formula & method & net change in energy since the start [eV] \\
\hline
Si: the Si(001) surface with 1 As, 1 P and 4 H added, structure 52ed40 & PBEsol & -2.22 \\
HfO2: the (−111) surface of monoclinic HfO2 with 1 N, 1 O and 2 H added, structure dd53fe & r²SCAN & -0.32 \\